Relaxed structures from a DFT study of the In vacancy at the P core of the perfect 60° dislocation in InP (F-43m)

They can include metastable forms and reference structures, such as a clean host or a free molecule. Learned potentials proposed many of the starting structures, and made any amorphous part.

The defect in the dipole's cell (In287P288, charge +3), relaxed in r2SCAN:
575
Lattice="19.6787 -20.5315 -0.9592 23.5939 20.5315 0.4259 0 0 16.707" pbc="T T T"
In 18.81 -3.072 -0.185
P 23.907 -3.851 -0.089
In 26.324 -2.994 -0.067
P 21.703 -7.257 0.092
P 29.096 -7.174 0.133
In 24.107 -6.408 0.072
P 31.584 -3.562 0.092
P 21.528 -17.54 0.203
In 23.97 -16.656 0.196
P 24.142 -14.093 0.217
In 26.576 -13.238 0.237
P 19.385 -10.695 0.236
P 26.647 -10.659 0.188
In 21.778 -9.814 0.182
In 29.079 -9.78 0.222
In 16.897 -6.358 0.163
In 31.528 -6.213 0.193
In 16.813 -16.699 0.268
P 16.96 -14.148 0.329
In 19.347 -13.249 0.25
In 14.629 -9.909 0.344
P 14.565 -7.376 0.304
In 12.072 -3.5 0.33
In 34.224 -2.894 0.411
P 11.564 -0.974 0.404
P 12.252 -10.758 0.554
P 42.193 -0.472 0.579
In 37.483 0.424 0.616
In 9.794 -6.725 0.696
P 35.01 -0.417 0.694
P 7.383 -7.389 0.786
P 38.009 2.943 0.771
In 5.366 -2.951 0.902
In 33.449 4.042 0.944
In 35.863 7.257 0.899
P 9.768 -4.227 0.952
P 33.442 6.547 1.007
P 5.951 -0.431 1.085
In 1.374 0.456 1.094
P 31.09 3.164 1.074
In 31.004 10.622 1.116
In 8.347 0.483 1.15
P 9.179 2.921 1.206
In 28.65 7.316 1.18
P 28.607 9.842 1.215
In 11.765 3.659 1.333
P 11.77 6.28 1.279
P 26.299 6.4 1.309
In 14.199 7.229 1.332
P 14.22 9.837 1.263
P 21.498 9.806 1.346
In 16.664 10.679 1.329
In 23.897 10.681 1.31
P 23.969 13.24 1.347
P 16.751 13.26 1.33
In 26.357 14.138 1.298
In 26.432 3.855 1.362
P 19.119 6.388 1.391
In 21.529 7.246 1.376
In 19.203 14.091 1.369
P 19.449 16.653 1.435
P 26.566 16.693 1.379
In 21.914 17.539 1.436
P 24.086 2.942 1.474
P 16.853 2.957 1.472
In 19.271 3.828 1.485
P 14.966 -0.574 1.577
In 17.311 0.417 1.631
P 22.105 -0.473 1.707
P 29.312 -0.425 1.72
In 24.485 0.408 1.706
P 20.189 -3.859 1.925
In 15.639 -3.114 1.875
In 22.588 -3.005 1.944
In 31.422 0.84 2.03
P 27.671 -3.799 2.056
In 30.12 -2.896 2.115
P 18.091 -7.292 2.231
P 25.373 -7.238 2.173
In 20.465 -6.401 2.165
In 27.795 -6.371 2.201
P 17.946 -17.583 2.347
In 20.357 -16.667 2.297
P 20.529 -14.112 2.332
In 22.937 -13.229 2.302
P 22.994 -10.667 2.271
P 30.285 -10.701 2.323
In 18.189 -9.837 2.321
In 25.411 -9.807 2.265
P 32.747 -7.149 2.305
P 13.403 -4.189 2.312
In 15.812 -13.26 2.423
P 15.811 -10.719 2.44
In 13.411 -6.707 2.448
In 35.226 -6.383 2.456
P 35.424 -3.808 2.507
In 37.952 -3 2.572
In 11.048 -9.968 2.658
P 11.46 -0.914 2.732
P 38.59 -0.491 2.695
In 41.04 0.419 2.667
P 11.024 -7.451 2.751
In 34.054 0.669 2.827
In 6.263 -6.49 2.883
In 36.954 3.895 2.876
P 6.286 -3.945 3.01
In 8.637 -3.187 2.97
P 34.559 3.15 3.012
P 37.022 6.42 2.972
In 32.256 7.339 3.111
P 9.35 -0.706 3.179
P 2.493 -0.433 3.2
In 4.942 0.477 3.24
In 29.912 4.026 3.174
P 32.218 9.855 3.187
P 5.481 3.001 3.255
In 7.97 3.828 3.296
P 8.106 6.4 3.295
P 29.865 6.535 3.255
In 27.443 10.696 3.316
In 13.017 10.765 3.335
P 15.46 6.393 3.439
In 10.563 7.223 3.35
In 25.115 7.264 3.404
P 17.879 9.819 3.425
P 25.068 9.814 3.396
In 20.304 10.668 3.437
P 27.469 13.237 3.381
In 22.81 14.107 3.449
In 13.65 0.409 3.526
P 13.125 2.912 3.46
P 27.637 3 3.456
In 15.587 3.823 3.534
P 22.734 6.387 3.469
In 17.894 7.248 3.471
P 20.392 13.232 3.458
P 23.063 16.664 3.524
In 25.483 17.58 3.507
P 20.508 2.965 3.593
In 22.895 3.834 3.554
P 18.524 -0.464 3.766
P 25.736 -0.474 3.827
In 20.907 0.424 3.785
In 28.06 0.488 3.767
In 19.072 -2.993 4.047
P 16.725 -3.894 4.075
P 23.9 -3.847 4.06
In 26.319 -2.992 4.098
In 24.108 -6.404 4.243
In 12.065 -3.268 4.22
P 21.703 -7.257 4.258
P 29.095 -7.171 4.309
In 16.934 -6.439 4.329
P 31.583 -3.56 4.269
P 21.52 -17.539 4.383
In 16.813 -16.693 4.443
In 23.96 -16.639 4.379
P 24.138 -14.08 4.394
In 19.349 -13.253 4.426
In 26.574 -13.231 4.411
P 19.383 -10.698 4.405
P 26.646 -10.653 4.364
In 21.777 -9.817 4.354
In 29.079 -9.776 4.394
In 31.528 -6.212 4.369
P 16.957 -14.138 4.507
In 14.652 -9.915 4.563
P 14.597 -7.385 4.558
In 34.226 -2.893 4.587
P 12.262 -10.741 4.722
In 9.847 -6.582 4.833
P 42.158 -0.471 4.757
In 37.495 0.424 4.796
P 7.443 -7.321 4.942
P 35.019 -0.417 4.873
P 9.816 -4.041 4.99
P 38.011 2.946 4.953
In 33.449 4.049 5.122
In 35.863 7.272 5.073
In 5.396 -2.939 5.161
P 33.445 6.555 5.184
P 6.18 -0.451 5.297
In 1.316 0.462 5.272
P 31.09 3.172 5.252
In 31.036 10.679 5.288
In 8.698 0.446 5.416
P 9.247 2.946 5.396
In 28.671 7.346 5.358
P 14.225 9.854 5.441
P 28.639 9.876 5.389
In 11.809 3.705 5.529
In 26.451 3.875 5.541
P 11.784 6.312 5.459
P 26.32 6.421 5.487
In 14.211 7.253 5.511
P 21.501 9.812 5.527
In 16.67 10.69 5.508
In 23.9 10.686 5.493
P 23.977 13.246 5.533
P 16.754 13.269 5.509
In 26.368 14.14 5.492
P 16.85 2.968 5.65
P 19.12 6.393 5.57
In 21.531 7.251 5.555
In 19.206 14.096 5.551
P 19.454 16.655 5.62
P 26.593 16.696 5.598
In 21.92 17.535 5.631
P 14.803 -0.515 5.708
P 24.107 2.962 5.654
In 19.275 3.832 5.664
In 17.229 0.417 5.788
P 22.158 -0.461 5.895
P 29.307 -0.42 5.897
In 24.525 0.43 5.89
In 15.502 -3.019 6.101
In 22.678 -2.989 6.143
P 20.299 -3.851 6.158
P 27.659 -3.795 6.233
In 31.421 0.843 6.196
In 20.502 -6.405 6.348
In 30.111 -2.893 6.29
In 25.411 -9.805 6.444
P 18.129 -7.297 6.418
P 25.368 -7.233 6.351
In 27.792 -6.369 6.378
P 13.213 -3.953 6.445
P 17.947 -17.577 6.523
In 20.358 -16.661 6.477
P 20.53 -14.105 6.513
In 22.939 -13.224 6.485
P 22.992 -10.66 6.45
P 30.284 -10.687 6.498
In 18.206 -9.844 6.5
P 32.747 -7.144 6.483
In 15.814 -13.257 6.611
In 13.383 -6.499 6.61
In 35.226 -6.381 6.634
P 15.826 -10.718 6.651
P 35.421 -3.806 6.684
In 37.947 -2.997 6.749
In 11.061 -9.916 6.81
P 11.034 -7.393 6.888
P 38.595 -0.491 6.879
In 41.045 0.425 6.862
In 34.051 0.674 6.998
In 6.327 -6.461 7.061
In 36.952 3.908 7.053
P 37.02 6.437 7.149
P 6.469 -3.917 7.211
In 8.861 -3.175 7.202
P 34.558 3.156 7.19
P 2.476 -0.428 7.342
In 4.914 0.475 7.326
In 32.266 7.363 7.286
P 5.482 2.997 7.416
In 29.918 4.039 7.354
P 29.875 6.55 7.433
P 32.234 9.881 7.357
In 7.97 3.837 7.471
P 8.106 6.407 7.462
In 10.559 7.244 7.524
In 27.467 10.718 7.492
In 13.018 10.772 7.514
P 9.587 -0.719 7.62
P 13.14 2.911 7.642
P 27.644 3.009 7.637
P 15.465 6.409 7.617
P 22.745 6.399 7.645
In 17.9 7.259 7.65
In 25.127 7.278 7.58
P 17.883 9.828 7.604
P 25.089 9.83 7.572
In 20.309 10.675 7.617
P 20.399 13.239 7.638
P 27.522 13.262 7.561
In 22.818 14.113 7.634
In 15.586 3.842 7.715
In 22.903 3.845 7.731
P 23.087 16.668 7.719
In 25.518 17.575 7.72
In 13.736 0.412 7.83
P 20.516 2.976 7.769
P 18.524 -0.446 7.908
In 20.911 0.435 7.939
P 25.745 -0.467 8.017
In 28.069 0.497 7.952
P 16.768 -3.916 8.142
In 19.09 -2.961 8.221
P 23.911 -3.838 8.281
In 26.33 -2.985 8.293
In 24.116 -6.397 8.43
P 31.58 -3.558 8.444
P 26.648 -10.659 8.541
In 21.781 -9.809 8.538
P 21.709 -7.248 8.454
P 29.094 -7.171 8.486
In 16.924 -6.455 8.495
In 31.526 -6.21 8.546
P 21.529 -17.533 8.561
In 16.814 -16.692 8.62
In 23.974 -16.655 8.553
P 24.145 -14.091 8.57
In 19.35 -13.242 8.606
In 26.582 -13.241 8.591
P 19.386 -10.685 8.596
In 29.079 -9.777 8.575
P 11.571 -0.817 8.595
P 16.963 -14.14 8.685
In 14.626 -9.834 8.728
P 14.548 -7.289 8.718
In 12.251 -3.313 8.725
In 34.22 -2.891 8.761
P 12.251 -10.697 8.892
P 42.195 -0.469 8.938
In 9.872 -6.683 9.036
P 35.012 -0.415 9.046
In 37.484 0.427 8.968
P 7.452 -7.349 9.129
P 38.012 2.947 9.123
P 9.955 -4.18 9.208
In 35.864 7.31 9.246
In 33.454 4.065 9.299
In 5.544 -2.992 9.389
P 31.095 3.185 9.432
P 33.45 6.574 9.361
P 5.953 -0.44 9.453
In 1.376 0.465 9.461
In 8.337 0.465 9.531
In 28.667 7.34 9.536
In 31.035 10.66 9.467
P 9.184 2.911 9.564
P 11.766 6.314 9.624
P 14.222 9.85 9.619
P 28.638 9.868 9.568
In 11.755 3.702 9.671
In 26.443 3.871 9.72
P 19.132 6.409 9.747
P 26.316 6.417 9.666
In 14.201 7.246 9.689
In 21.541 7.262 9.732
P 21.514 9.822 9.704
In 16.667 10.687 9.687
In 23.915 10.695 9.669
P 16.752 13.267 9.686
P 24.001 13.254 9.71
In 19.204 14.096 9.728
In 26.396 14.149 9.667
P 16.867 2.987 9.823
P 24.097 2.956 9.833
In 19.283 3.851 9.84
P 19.448 16.656 9.794
P 26.695 16.697 9.793
In 21.909 17.543 9.801
P 14.988 -0.526 9.905
In 17.318 0.444 9.976
P 22.12 -0.461 10.079
P 29.318 -0.414 10.076
In 24.499 0.421 10.069
In 15.589 -3.115 10.18
In 22.62 -2.991 10.343
P 20.219 -3.84 10.38
P 27.673 -3.792 10.418
In 31.424 0.859 10.386
P 25.376 -7.232 10.53
In 20.477 -6.396 10.531
In 30.121 -2.888 10.471
P 22.998 -10.661 10.625
In 25.414 -9.803 10.618
P 18.097 -7.269 10.617
In 27.798 -6.366 10.557
P 17.949 -17.58 10.696
In 20.357 -16.656 10.651
P 20.531 -14.102 10.687
In 22.94 -13.223 10.653
P 30.285 -10.697 10.679
In 18.195 -9.821 10.685
P 32.744 -7.146 10.659
In 15.812 -13.243 10.775
P 15.814 -10.7 10.796
In 35.222 -6.381 10.81
In 13.44 -6.405 10.856
P 35.415 -3.806 10.858
In 37.937 -2.996 10.921
P 11.515 -0.895 10.868
In 11.079 -9.894 11.012
P 13.331 -3.878 10.951
P 38.589 -0.49 11.046
In 41.038 0.424 11.02
P 11.092 -7.373 11.113
In 6.346 -6.454 11.239
In 34.056 0.675 11.175
In 36.956 3.911 11.221
P 37.022 6.439 11.31
P 6.717 -3.937 11.445
In 9.208 -3.215 11.43
P 34.564 3.157 11.36
P 9.463 -0.677 11.527
In 29.917 4.046 11.532
In 32.272 7.373 11.468
P 32.25 9.894 11.54
P 2.507 -0.427 11.561
In 4.964 0.481 11.61
P 5.486 3.006 11.612
P 29.88 6.558 11.611
In 7.979 3.821 11.652
P 8.11 6.396 11.651
In 10.565 7.228 11.707
In 27.474 10.719 11.671
In 13.016 10.768 11.691
P 27.543 13.265 11.738
In 13.522 0.489 11.762
P 13.11 2.995 11.783
P 27.644 3.011 11.813
P 15.465 6.403 11.792
P 22.739 6.391 11.824
In 17.897 7.253 11.827
In 25.121 7.276 11.758
P 17.884 9.823 11.781
P 25.094 9.829 11.751
In 20.309 10.672 11.792
P 20.4 13.236 11.812
In 22.819 14.112 11.801
P 20.5 2.963 11.948
In 15.584 3.832 11.885
In 22.889 3.836 11.911
P 23.078 16.67 11.877
In 25.503 17.583 11.857
P 18.494 -0.456 12.124
In 20.888 0.422 12.148
In 28.065 0.497 12.124
P 25.741 -0.469 12.189
P 16.621 -3.886 12.426
P 23.906 -3.844 12.45
In 18.984 -2.969 12.47
In 26.324 -2.987 12.466
P 21.708 -7.257 12.62
In 24.112 -6.403 12.604
P 31.585 -3.559 12.623
P 21.52 -17.53 12.734
In 23.959 -16.629 12.729
P 24.138 -14.073 12.746
P 26.648 -10.651 12.716
In 21.78 -9.816 12.71
P 29.097 -7.172 12.665
In 16.904 -6.421 12.721
In 31.529 -6.211 12.724
In 16.815 -16.695 12.792
P 16.961 -14.143 12.848
In 19.349 -13.245 12.78
In 26.576 -13.227 12.762
P 19.384 -10.69 12.766
In 29.081 -9.777 12.752
In 14.639 -9.894 12.909
P 14.565 -7.361 12.909
In 34.224 -2.89 12.94
P 12.257 -10.744 13.07
P 42.157 -0.468 13.108
In 37.493 0.428 13.144
In 9.898 -6.604 13.233
P 35.019 -0.415 13.221
P 7.483 -7.304 13.316
P 38.01 2.949 13.297
In 5.485 -2.956 13.437
In 14.414 -2.994 13.387
In 35.865 7.27 13.418
In 33.45 4.047 13.47
P 33.446 6.553 13.535
In 1.316 0.473 13.62
P 31.093 3.165 13.601
In 31.059 10.69 13.646
P 10.391 -4.095 13.655
P 6.227 -0.456 13.656
In 28.672 7.353 13.712
P 28.657 9.887 13.747
In 8.76 0.433 13.769
P 9.255 2.944 13.763
P 11.784 6.31 13.82
P 26.321 6.423 13.841
P 14.224 9.849 13.795
In 23.898 10.681 13.842
In 26.385 14.144 13.828
P 14.578 -0.488 13.94
In 11.807 3.702 13.884
In 26.443 3.875 13.895
P 19.101 6.352 13.922
In 14.211 7.246 13.866
In 21.512 7.228 13.908
P 21.498 9.796 13.878
In 16.667 10.686 13.862
P 23.99 13.244 13.879
P 16.75 13.265 13.86
In 19.2 14.094 13.899
P 26.659 16.699 13.917
P 16.796 2.885 13.998
P 24.099 2.955 14.007
In 19.225 3.777 14.02
P 19.438 16.655 13.964
In 21.896 17.54 13.962
In 17.102 0.297 14.132
In 24.508 0.422 14.246
P 22.137 -0.47 14.252
P 29.308 -0.424 14.251
P 20.236 -3.862 14.54
In 22.623 -2.999 14.511
P 12.446 -4.141 14.589
P 27.668 -3.798 14.59
In 30.117 -2.894 14.646
In 31.422 0.838 14.554
P 25.372 -7.237 14.706
In 20.478 -6.413 14.698
In 27.795 -6.371 14.733
In 20.356 -16.662 14.83
In 22.937 -13.224 14.838
P 22.993 -10.663 14.804
In 25.411 -9.807 14.797
P 18.105 -7.285 14.8
P 32.747 -7.147 14.837
P 17.945 -17.578 14.875
P 20.528 -14.106 14.864
P 30.285 -10.695 14.856
In 18.199 -9.828 14.859
In 15.816 -13.277 14.952
P 15.831 -10.742 14.971
In 13.28 -6.617 14.966
In 35.225 -6.382 14.987
P 35.42 -3.807 15.037
In 37.944 -2.996 15.101
In 11.038 -10.03 15.184
P 38.59 -0.489 15.229
In 41.041 0.423 15.211
P 10.965 -7.531 15.299
In 34.054 0.67 15.35
In 6.305 -6.477 15.415
In 36.953 3.9 15.402
P 6.456 -3.931 15.528
P 34.559 3.15 15.538
P 37.019 6.426 15.494
In 8.857 -3.252 15.571
In 32.246 7.32 15.639
P 2.484 -0.429 15.681
In 4.927 0.484 15.66
In 29.909 4.015 15.703
P 32.202 9.83 15.719
P 5.482 3.007 15.763
In 7.968 3.849 15.821
P 8.104 6.415 15.816
P 29.856 6.523 15.786
In 27.455 10.706 15.842
In 10.563 7.232 15.887
In 25.11 7.262 15.93
P 25.077 9.816 15.923
In 13.018 10.767 15.868
P 27.503 13.25 15.909
P 9.621 -0.798 16.032
P 13.116 2.839 16.001
P 27.633 2.994 15.987
P 15.451 6.367 15.969
P 22.728 6.374 15.997
In 17.885 7.232 15.999
P 17.874 9.806 15.954
In 20.299 10.661 15.965
P 20.39 13.227 15.983
In 22.807 14.106 15.969
P 23.06 16.664 16.037
In 25.479 17.583 15.993
P 20.486 2.934 16.12
In 15.563 3.789 16.065
In 22.874 3.816 16.081
P 18.444 -0.503 16.246
In 13.652 0.316 16.212
In 20.841 0.381 16.285
In 28.061 0.484 16.302
P 16.436 -3.926 16.351
P 25.737 -0.478 16.366
